We ran PBEsol on Zr₂N₂S in P-3m1 (+2.4% equibiaxial strain in (11-20), other strain components zero) and found that its electron effective mass m* is 0.42 mₑ. We ran WC on YAlO₃ in R32 (+1.2% [1-100] uniaxial strain) and found that its electron effective mass m* is 0.47 mₑ. When Li₈HfO₆ in R-3 is calculated with GLLB-SC, the electron effective mass m* is 0.67 mₑ. We ran LDA on Cd₂HgF₆ in P-3m1 (+3% equibiaxial strain in (0001), other strain components zero) and found that its electron effective mass m* is 0.35 mₑ. We ran LDA on Sb₂Se₃ in Pnma (biaxially strained by -1% in the (100) plane) (remark: doubtful) and found that its electron effective mass m* is 0.29 mₑ. In experiments on unstrained Sb2Se3 (Pnma), the electron mass is 2.2 m_e. We ran WC on CaPbHfTiO₆ in Pm (at 3 gigapascals) (remark: doubtful: the cells may differ in a second way, such as a distortion that only some of them made, so their differences needn't come from the stated change) and found that its electron effective mass m* is 1.36 mₑ. When BaPbZrHfO₆ in Pmm2 (constrained to the BaPbZrTiO₆ lattice) is calculated with PBEsol, the electron effective mass m* is 0.56 mₑ. When a sheet of WSSe (+4% uniaxial strain along a shortest lattice vector) is calculated with GLLB-SC, the electron effective mass m* is 0.28 mₑ.